Within r²SCAN, Mg2VO4 (Fd-3m) is found to have a density of states within about 0.4 eV of the Fermi level of 0.365 states/eV per atom, a spin polarisation near the Fermi level of 100 % and a largest spin moment on one atom of 1.017 μB.
Within LDA, InCa3O (Pm-3m, No. 221) (remark: doubtful: it includes the strain energy of another functional's geometry) is found to have a formation energy of -1.57 eV/atom.
Substitutional lead on the aluminum site (site 3 of 4) in ZrHf2Al4C6 (R3m, No. 160) (1 of 16 replaced) was studied in vdW-DF-cx (remark: doubtful: it includes the strain energy of another functional's geometry), where its substitution energy equals 3.87 eV.
Within PBEsol, neutral arsenic on the aluminum site (site 1 of 2) in ordered Ga0.75Al0.25As0.125Sb0.875 (P3m1, No. 156) (pure-element reservoirs, 48-atom supercell) is found to have a formation energy of 1.38 eV.